Calculated properties

At the DFT-PBEsol level, Au substituting for Fe (next to 8 Al and 4 Fe) in Fe3Al4 (C2/m) (5.56% Au) shows a density of states within about 0.4 eV of the Fermi level of 0.603 states/eV per atom, a spin polarisation near the Fermi level of -32.90 %, a net spin moment of the cell of 27.27 μB and a largest spin moment on one atom of 1.865 μB.
According to DFT-r2SCAN, a slab cut parallel to the (010) plane of Sc6 Se5 Si1 (about 12 Å thick ({110} on the underlying cubic axes)) has a work function of 2.96 eV.
At the HSE06+D3(BJ) level, a Br_Se center in Al1 At1 Se1 (No. 12) (1 in 12) shows a theoretical widest gap near the Fermi level of 1.707 eV and a theoretical gap between filled and empty levels of 0.000 eV.
At the PET-OMAD-S (machine-learned potential) level, Hf2 N3 Sc1 (No. 164) shows a formation energy of -2.05 eV/atom.
At the DFT-r2SCAN level, a (11-20)-oriented surface of ordered Sn0.5Si1.5GeC (No. 156) (7.2 Å film) shows a theoretical band gap of 0.48 eV.
According to DFT (LDA), a (001)-oriented surface of Ni7 Zr2 (No. 12) (11.9 Å film) (remark: doubtful: it includes the strain energy of another functional's geometry) has a surface energy of 2.67 J/m2.
At the PET-OMat-S (machine-learned potential) level, Cd1 Hg4 S6 Zn1 (No. 8) shows a shear modulus (Hill average) of 18.82 GPa, a Young's modulus (Hill average) of 50.38 GPa, a Poisson's ratio (Hill average) of 0.338, a longitudinal speed of sound in a polycrystal of 3.485 km/s, a transverse speed of sound in a polycrystal of 1.722 km/s and an elastic Debye temperature of 195.4 K.
According to PET-OMat-S+D3(BJ) (machine-learned potential), a Cl_Se center in Al2 Se4 Te1 (No. 87) (1 in 16) has a substitution energy of -0.44 eV.
According to DFT-r2SCAN, a (100)-oriented surface of Sn1 Ti5 (No. 65) (4.0 Å film) has a work function of 3.83 eV.
At the DFT-PBEsol level, a (100)-oriented surface of Cu1 Ga3 Nd1 (No. 107) (4.2 Å film) shows a mean distance to the nearest neighbour of 2.587 Å, a distance between the film's outermost nuclei of 2.372 Å and a shortest distance between two atoms of 2.463 Å.
At the mTASK level, a (110)-oriented surface of Si (silicon) (No. 12) (10.8 Å film, hydrogen-capped) shows an ionization potential of 5.58 eV.
According to r²SCAN+rVV10+SOC, an Al_Ga center (2-fold site) in Co1 Ga5 (No. 140) (1 in 20) (remark: doubtful: it includes the strain energy of another functional's geometry) has a substitution energy of -0.21 eV.
According to SevenNet-l3i5 (machine-learned potential), the (010) surface of Hg2Zn3Te5 (Cm) (4.4 Å film) has a surface energy of 0.11 J/m2.
At the DFT-r2SCAN level, a (100)-oriented surface of Nb7 Ti1 (No. 139) (4.6 Å film) shows a surface energy of 2.16 J/m2.
At the DFT-HSE06 level, a (001)-oriented surface of TlAt (thallium astatide) (No. 225) (7.0 Å film) (remark: doubtful: the k-points may have missed a band edge, or a crossing of bands) shows an electron affinity of 2.64 eV.
At the DFT (LDA) level, a V_Sn^× center in Ag1 Mg1 Sn1 (No. 139) (30-atom cell, from the pure elements) (remark: doubtful: it includes the strain energy of another functional's geometry) shows a formation energy of 0.80 eV.